According to PBEsol+U, Mg2O4V (space group No. 141) has a highest polar longitudinal frequency of 815 cm-1.